Within DFT (r2SCAN), rutile-type PdF2 is found to have a mean electron effective mass of 1.90 electron masses.
Cs2LiRhCl6 (P-3m1) was studied in r²SCAN+rVV10, where its mean electron effective mass equals 2.50 electron masses.
Within r²SCAN+U, Ba1 Br8 In2 U1 (P2/m, no. 10) is found to have a mean electron effective mass of 21.00 electron masses.
Within r²SCAN+U, α-CoV2O6 (C2/m, no. 12) is found to have a mean electron effective mass of 5.60 electron masses.
Within DFT (r2SCAN), Ba1 F6 Ru1 (R-3m, no. 166) is found to have a mean electron effective mass of 36.00 electron masses.
Within DFT (r2SCAN), Rb3PmF6 (P21/c) is found to have a mean electron effective mass of 0.54 electron masses.
Within r²SCAN+U, Cr3 O8 Tl1 (C2/m, no. 12) is found to have a mean electron effective mass of 4.50 electron masses.
Cu1 O8 Re2 (P-1, no. 2) was studied in r²SCAN+rVV10, where its mean electron effective mass equals 19.00 electron masses.